First-principles data

1. Al at the Σ7 (21-30)[0001] symmetric tilt grain boundary in hcp Ru, one solute atom per 0.61 nm²: RPBE (remark: the same calculation in r2SCAN missed its lab check) segregation energy from a substitutional site in bulk Ru (negative if bound) (most stable site) -0.72 eV